DFT results

polar orthorhombic ZrO2 (space group 29) with cation-site Pb at 3.12% and compensating O vacancies on 1.56% of the O sublattice, unstressed, one Zr31PbO63 special quasi-random structure, single-domain, long axis labelled 1, positive 3 along the polarization relative to the fluorite parent phase by HSE06 (remark: not checked against measurements) => piezoelectric constant e33 -1.27 C/m², piezoelectric constant e31 -1.99 C/m², piezoelectric constant e32 -1.89 C/m², piezoelectric constant e15 -0.33 C/m², piezoelectric constant e24 0.62 C/m²
clean TiO2 anatase (101), ordered monolayer of the phosphonic acid C8H19O3P (R-PO(OH)2 → RPO3H* + H*, R = octyl, H* on a surface anion) by rev-vdW-DF2 (remark: not checked against measurements; a small difference, which magnifies errors) => reaction energy per added molecule (on going from 2.58 to 3.45 per nm², negative if favourable) -2.6 eV
the gas-phase dissociative electron attachment e⁻ + GaHF2 → GaHF⁻ + F by CCSD(T)//ωB97X-D3(BJ) (remark: not checked against measurements) => thermochemical threshold energy at 0 K 3.81 eV
amorphous In-Ga-Zn oxide (In:Ga:Zn = 1:1:2), Zn atom (neighbours O at 1.88, 1.91 and 1.94 Å; H at 1.73 Å; nearest metal Ga at 2.85 Å; 1.73 Å from the defect) at interstitial H (charge 0; as H on metal; nearest metals Zn at 1.7 Å, Zn at 2.0 Å, Ga at 2.6 Å, Ga at 3.3 Å and In at 3.3 Å) by r²SCAN (remark: a learned potential made the glass; the structure isn't a minimum in HSE06; this form is never the stable one in HSE06) => net s spin on the atom (in its PAW sphere) -0.010 electrons, net p spin on the atom (in its PAW sphere) 0.014 electrons, net d spin on the atom (in its PAW sphere) 0.053 electrons
pristine (100) surface of TiN, reaction Zr(NMe2)4 → Zr(NMe2)3* + NMe2* (Zr(NMe2)4 = tetrakis(dimethylamido)zirconium), simulation cell cross-section 1.16 nm² by rev-vdW-DF2//r2SCAN+rVV10 (remark: not checked against measurements) => reaction energy (from the separated reactants to the adsorbed products) -2.04 eV
Si-doped rutile TiO2 (1 Si replacing Ti in 8 formula units), (110)-oriented film, in-plane lattice parameters fixed to those of RuO2, space group P1 by r2SCAN+rVV10 (remark: not checked against measurements; for one orientation of the dopants) => share of O in the valence band edge 1, share of Ti in the conduction band edge 0.93, share of O in the conduction band edge 0.06
methylated amorphous SiO2 (a model of SiOCH), with 2.8 Si-CH3 and 1.4 OH per nm², carrying the product of C-H* + RuO4 → C-(RuO4·H)*, H2 adsorbed, simulation cell cross-section 1.45 nm² by rev-vdW-DF2//r2SCAN+rVV10 (remark: not checked against measurements; one patch of a glass that a learned potential made; the slab may have a lower form) => molecular adsorption energy (negative if bound) -0.06 eV
aqueous reaction of NH3 with Si(NH2)2(OH)–NHSiH3 (a molecular model of silicon nitride) to cleave the Si–N linkage, associative pathway, 3 additional explicit waters, etchant concentration 1 mol/L by ωB97M-V/SMD//B3LYP-D4 (remark: this method missed its lab check) => Gibbs energy of the fourth transition state relative to the separated reactants (Si-N breaks, 25 °C) 81.6 kJ/mol, Gibbs energy of the product complex relative to the separated reactants (25 °C) 15.5 kJ/mol
hydroxylated (0001) slab of wurtzite ZnO (bridging OH: 5.6 nm⁻²), surface Zn atom (bonded to 3 O, and to O of the adsorbate; 1.3 Å below the adsorbate-free surface's top heavy atom) beside reacted acetic acid (split into C2H3O2 (on Zn) and H (on O)), surface coverage 0.92 nm⁻² by PBEsol ΔSCF on r2SCAN+rVV10 geometries (remark: the slab has an unscreened polarization field; the slab's own field lowers the top's lines by roughly 0.2 eV against the substrate's; its calibration, in a metal, may not carry over; other products may be lower) => core-level Zn 2p3/2 binding energy (from the vacuum level of the adsorbate-free surface, calibrated to one measured line) 1024.18 eV
t-ZrO2 (110) slab in vacuum (P42/nmc, 6 cation layers), Miller indices referred to a 3.6 × 3.6 × 5.2 Å cell, 3 H2O adsorbed per 26 Å² surface cell on each side by r2SCAN+rVV10 (remark: not checked against measurements) => effective coordination number in cation layer 1 (counted from the surface, mean of both faces) 7.7, effective coordination number in cation layer 2 (counted from the surface, mean of both faces) 6.3, effective coordination number in cation layer 3 (counted from the surface, mean of both faces) 6.8
asymmetric 48.9° grain boundary (1 -4 0)/(-10 -2 7) (Σ51) in L12 Al3Li by RPBE (remark: not checked against measurements) => grain boundary energy 0.53 J/m²
amorphous HfO2 with 6.7 OH per nm², dimethylbis(methylcyclopentadienyl)hafnium adsorbed on a full inhibitor layer of butanethiol (bound by BuSH + OH* → C4H9S* + H2O; 3.3 per nm²), 1.19 nm² cell by transition-state theory on HSE06-D3(BJ)//r2SCAN+rVV10 (remark: not checked against measurements; one patch of a glass that a learned potential made; with estimated vibrations) => Arrhenius activation energy of molecular desorption (250 °C) 0.73 eV, log10 of the rate constant of molecular desorption in s⁻¹ (150 °C) 9.6, log10 of the rate constant of molecular desorption in s⁻¹ (250 °C) 11.3, log10 of the rate constant of molecular desorption in s⁻¹ (350 °C) 12.4
Au (space group Fm-3m), S at an interstitial site by PBEsol (remark: not checked against measurements; may not be converged with the cell's size) => formation energy relative to that of S's most stable site 1.34 eV
clean Ru(0001), reaction [C4H8S]H* + RuO4 → [C4H8S]ORuO2(OH)* at a full inhibitor layer of butanethiol (bound by BuSH → C4H9S* + ½ H2; 5.7 per nm²), at a gas pressure of 10 Pa, in a 1.57 nm² simulation cell by transition-state theory on rev-vdW-DF2//r2SCAN+rVV10 (remark: not checked against measurements; each molecule is taken to wait as the bound ion; the adsorbed precursor is ionized, so this holds only at about one per cell; with estimated vibrations) => Arrhenius activation energy of the reaction from the adsorbed state (250 °C) 1.27 eV, log10 of the rate constant of the reaction from the adsorbed state in s⁻¹ (250 °C) -0.8
interstitial H in amorphous In2O3, 180-atom sample no. 7, Fermi level at the conduction band minimum, against ½H2 by r²SCAN (remark: a learned potential made the glass; the activation energy is too high, to judge by measurements) => lowest formation energy plus long-range migration barrier (charge +1) -0.39 eV
the gas-phase dissociative electron attachment e⁻ + SiMe2(SiMe3) → SiMe(SiMe3) + CH3⁻ by B2GP-PLYP-D3(BJ)//ωB97X-D3(BJ) (remark: not checked against measurements) => thermochemical threshold energy at 0 K 2.98 eV